- transition state in the aqueous cleavage of the Sn-O bond of Sn(OH)3-OSn(OH)2CH3 (a cluster model of a tin-oxo resist) by water, 3 further explicit waters, in pure water, hydrolysis; at this point: Sn-O breaks: B3LYP-D4/C-PCM distance between the central Sn and the leaving O 3.135 Å, imag. freq. (abs. value) 83 cm-1
- 1st TS of Sn-O scission in SnO₂ wet etching (etchant NH₃, water solvent, cluster model Sn(OH)₃-OSn(OH)₃), 3 further explicit waters, etchant at 1 mol/L, a path on which the metal first binds the new group; at this point: Sn-N forms: B3LYP-D4/C-PCM distance between the central Sn and the leaving O 2.130 Å, imag. freq. (abs. value) 142 cm-1, bond-forming Sn–N distance 3.057 Å, entering group–reaction centre–leaving group angle 63 degrees
- third transition state in the aqueous cleavage of the Sn-O bond of Sn(CH3)(OH)2-OSn(OH)2CH3 (a cluster model of a tin-oxo resist) by oxalic acid, 3 further explicit waters, etchant at 1 mol/L, a path on which the metal first binds the new group; at this point: 2 H transfers: B3LYP-D4/C-PCM distance between the central Sn and the leaving O 2.074 Å, imag. freq. (abs. value) 467 cm-1
- Sn(OH)₃-OZn(OH)(H₂O)₂ in water, initial state, bond at the dash not yet attacked: B3LYP-D4/C-PCM distance between the central Sn and the leaving O 1.933 Å
- intermediate in the aqueous cleavage of the Sn-O bond of Sn(CH3)(OH)2-OSn(OH)2CH3 (a cluster model of a tin-oxo resist) by F⁻, 3 further explicit waters, etchant at 1 mol/L, a path on which the metal first binds the new group; at this point: with the bond whole and a new group other than water on the metal: B3LYP-D4/C-PCM distance between the central Sn and the leaving O 2.180 Å, Sn-F bond length (entering group) 2.068 Å, entering group–reaction centre–leaving group bond angle 167 degrees
- the first transition state in the aqueous cleavage of the Sn-O bond of Sn(OH)3-OSi(OH)3 (a cluster model of a silicate of Sn) by HF with H3O⁺, 3 further explicit waters, etchant at 1 mol/L, its parts already together, a path on which the metal first binds the new group; at this point: Sn-F forms: B3LYP-D4/C-PCM distance between the central Sn and the leaving O 1.976 Å, imag. freq. (abs. value) 133 cm-1, bond-forming Sn–F distance 2.670 Å, entering group–reaction centre–leaving group angle 83 degrees
- second transition state in the aqueous cleavage of the Sn-O bond of Sn(OH)3-OSn(OH)3 (a cluster model of SnO2) by HF2⁻ with NH4⁺, 3 further explicit waters, etchant at 1 mol/L, its parts already together, a path on which the metal first binds the new group; at this point: Sn-F forms and 2 H transfers: B3LYP-D4/C-PCM distance between the central Sn and the leaving O 2.128 Å, imag. freq. (abs. value) 89 cm-1, bond-forming Sn–F distance 2.951 Å, entering group–reaction centre–leaving group angle 84 degrees
- gaseous SnOCl2⁻, doublet, anion of: dichlorooxotin: ωB97X-D3(BJ) Sn–O distance 1.894 Å, distance between the central Sn atom and a coordinating Cl atom 2.443 Å, Cl-Sn-Cl bond angle 97 degrees, smallest Cl–Sn–O bond angle 110 degrees, largest ∠Cl–Sn–O 111 degrees
- first intermediate in the aqueous cleavage of the Sn-O bond of Sn(OH)3-OZn(OH)(H2O)2 (a cluster model of an oxide of In, Ga, Zn or Sn, such as IGZO or ITO) by H3PO4, 3 further explicit waters, etchant at 1 mol/L, a path on which the metal first binds the new group; at this point: with the bond whole and a new group other than water on the metal: B3LYP-D4/C-PCM distance between the central Sn and the leaving O 2.107 Å
- first transition state in the aqueous cleavage of the Sn-O bond of Sn(CH3)(OH)2-OSn(OH)2CH3 (a cluster model of a tin-oxo resist) by NH3, 3 further explicit waters, etchant at 1 mol/L, a path on which the metal first binds the new group; at this point: Sn-N forms: B3LYP-D4/C-PCM distance between the central Sn and the leaving O 1.985 Å, imag. freq. (abs. value) 120 cm-1, bond-forming Sn–N distance 3.140 Å, entering group–reaction centre–leaving group angle 79 degrees
- the intermediate in the aqueous cleavage of the Sn-O bond of Sn(OH)3-OSn(OH)3 (a cluster model of SnO2) by F⁻, 2 further explicit waters, etchant at 1 mol/L, a path on which the metal first binds the new group; at this point: with the bond whole and a new group other than water on the metal: B3LYP-D4/C-PCM distance between the central Sn and the leaving O 2.141 Å, Sn-F bond length (entering group) 2.030 Å, entering group–reaction centre–leaving group bond angle 168 degrees
- the intermediate in the aqueous cleavage of the Sn-O bond of Sn(OH)3-OGa(OH)2(H2O) (a cluster model of an oxide of In, Ga, Zn or Sn, such as IGZO or ITO) by HF, 3 further explicit waters, etchant at 1 mol/L, a path on which the metal first binds the new group; at this point: with the bond whole and a new group other than water on the metal: B3LYP-D4/C-PCM distance between the central Sn and the leaving O 2.154 Å, Sn-F bond length (entering group) 2.019 Å, entering group–reaction centre–leaving group bond angle 172 degrees
- gaseous Sn(OH)2⁺, doublet, cation of: dihydroxotin: ωB97X-D3(BJ) distance between the central Sn atom and a coordinating O atom 1.914 Å, O-Sn-O bond angle 108 degrees
- second intermediate in the aqueous cleavage of the Sn-O bond of Sn(OH)3-OZn(OH)(H2O)2 (a cluster model of an oxide of In, Ga, Zn or Sn, such as IGZO or ITO) by H2O2 (keeping its O-O bond), 3 further explicit waters, etchant at 1 mol/L, a path on which the metal first binds the new group; at this point: with the bond whole and a new group other than water on the metal: B3LYP-D4/C-PCM distance between the central Sn and the leaving O 2.506 Å
- aqueous Sn(OH)2F-OSn(OH)3, before any attack on the bond shown by the dash: B3LYP-D4/C-PCM distance between the central Sn and the leaving O 1.966 Å
- gaseous SnOI⁺, singlet, rearranged, cation of: iodooxotin: ωB97X-D3(BJ) Sn–O distance 1.966 Å, Sn–I distance 2.836 Å, θ(I–Sn–O) 45 degrees
- gas-phase reaction SnCl₂ + HCOOH → Sn(HCOO)Cl + HCl: ωB97X-D3(BJ) d(Sn–O) of the new bond in the first product 2.25 Å, MBO of the newly formed Sn–O bond in product 1 0.93, Hirshfeld charge of Sn in the first product 0.50 e, H-Cl bond length in the second product (bond formed by the reaction) 1.28 Å, Mayer bond index for the H-Cl bond formed in the second product 0.99
- gaseous Sn(OH), name: hydroxotin: ωB97X-D3(BJ) Sn–O distance 1.981 Å
- the second transition state in the aqueous cleavage of the Sn-O bond of Sn(OH)3-OSn(OH)3 (a cluster model of SnO2) by HF, 4 further explicit waters, etchant at 1 mol/L, a path on which the metal first binds the new group; at this point: Sn-O breaks: B3LYP-D4/C-PCM distance between the central Sn and the leaving O 3.146 Å, imag. freq. (abs. value) 76 cm-1
- third transition state in the aqueous cleavage of the Sn-O bond of Sn(CH3)(OH)2-OSn(OH)2CH3 (a cluster model of a tin-oxo resist) by HF2⁻, 3 further explicit waters, etchant at 1 mol/L, a path on which the metal first binds the new group; at this point: 2 H transfers: B3LYP-D4/C-PCM distance between the central Sn and the leaving O 2.152 Å, imag. freq. (abs. value) 530 cm-1
- third transition state in the aqueous cleavage of the Sn-O bond of Sn(OH)3-OSn(OH)2CH3 (a cluster model of a tin-oxo resist) by HF, 3 further explicit waters, etchant at 1 mol/L, a path on which the metal first binds the new group; at this point: Sn-O breaks: B3LYP-D4/C-PCM distance between the central Sn and the leaving O 3.238 Å, imag. freq. (abs. value) 102 cm-1
- the first transition state in the aqueous cleavage of the Sn-O bond of Sn(OH)3-OSn(OH)3 (a cluster model of SnO2) by HF2⁻, 1 further explicit water, etchant at 1 mol/L, a path on which the metal first binds the new group; at this point: Sn-F forms: B3LYP-D4/C-PCM distance between the central Sn and the leaving O 1.968 Å, imag. freq. (abs. value) 73 cm-1, bond-forming Sn–F distance 3.064 Å, entering group–reaction centre–leaving group angle 77 degrees
- first transition state for Sn-O bond cleavage by F⁻ in the SnO₂ cluster model Sn(OH)₃-OSn(OH)₃ in water, no further explicit waters, etchant at 1 mol/L, a path on which the metal first binds the new group; at this point: Sn-F forms: B3LYP-D4/C-PCM distance between the central Sn and the leaving O 1.976 Å, imag. freq. (abs. value) 70 cm-1, bond-forming Sn–F distance 3.142 Å, entering group–reaction centre–leaving group angle 88 degrees
- 1st TS of Sn-O scission in SnO₂ wet etching (etchant H₃PO₄, water solvent, cluster model Sn(OH)₃-OSn(OH)₃), 3 further explicit waters, etchant at 1 mol/L, a path on which the metal first binds the new group; at this point: Sn-O forms and H transfer: B3LYP-D4/C-PCM distance between the central Sn and the leaving O 2.208 Å, imag. freq. (abs. value) 60 cm-1, bond-forming Sn–O distance 2.995 Å, entering group–reaction centre–leaving group angle 62 degrees
- gaseous Sn(O2CH), name: (formato)tin: ωB97X-D3(BJ) distance between the central Sn atom and a coordinating O atom 2.252 Å, O-Sn-O bond angle 58 degrees
- first intermediate in the cleavage of the Sn–O bond of the SnO₂ cluster model Sn(OH)₃-OSn(OH)₃ by H₂SO₄ in aqueous solution, 3 further explicit waters, etchant at 1 mol/L, its parts already together, a path on which the metal first binds the new group; at this point: with the bond whole and a new group other than water on the metal: B3LYP-D4/C-PCM distance between the central Sn and the leaving O 2.126 Å
- first intermediate in the aqueous cleavage of the Sn-O bond of Sn(OH)3-OZn(OH)(H2O)2 (a cluster model of an oxide of In, Ga, Zn or Sn, such as IGZO or ITO) by HF2⁻, 3 further explicit waters, etchant at 1 mol/L, a path on which the metal first binds the new group; at this point: with the bond whole and a new group other than water on the metal: B3LYP-D4/C-PCM distance between the central Sn and the leaving O 2.162 Å, Sn-F bond length (entering group) 2.041 Å, entering group–reaction centre–leaving group bond angle 87 degrees
- gaseous Sn(dmamp)2⁺, doublet, cation of: bis(1-dimethylamino-2-methyl-2-propoxo)tin: ωB97X-D3(BJ) distance between the central Sn atom and a coordinating O atom 1.967 Å, distance between the central Sn atom and a coordinating N atom 2.309 Å, N-Sn-N bond angle 170 degrees, smallest N–Sn–O bond angle 82 degrees, largest ∠N–Sn–O 93 degrees, O-Sn-O bond angle 110 degrees
- gaseous SnOI, name: iodooxotin: ωB97X-D3(BJ) Sn–O distance 1.972 Å, Sn–I distance 2.667 Å, θ(I–Sn–O) 91 degrees
- the second intermediate in the aqueous cleavage of the Sn-O bond of Sn(OH)3-OSn(OH)3 (a cluster model of SnO2) by HF2⁻, 3 further explicit waters, etchant at 1 mol/L, a path on which the metal first binds the new group; at this point: with the bond whole and a new group other than water on the metal: B3LYP-D4/C-PCM distance between the central Sn and the leaving O 2.097 Å
- first intermediate in the aqueous cleavage of the Sn-O bond of Sn(OH)3-OSn(OH)2CH3 (a cluster model of a tin-oxo resist) by HF with H3O⁺, 3 further explicit waters, etchant at 1 mol/L, its parts already together, a path on which the metal first binds the new group; at this point: with the bond whole and a new group other than water on the metal: B3LYP-D4/C-PCM distance between the central Sn and the leaving O 2.015 Å, Sn-F bond length (entering group) 2.039 Å, entering group–reaction centre–leaving group bond angle 88 degrees
- gaseous SnOF2⁻, doublet, anion of: difluorooxotin: ωB97X-D3(BJ) Sn–O distance 1.915 Å, distance between the central Sn atom and a coordinating F atom 1.994 Å, F-Sn-F bond angle 94 degrees, θ(F–Sn–O) 110 degrees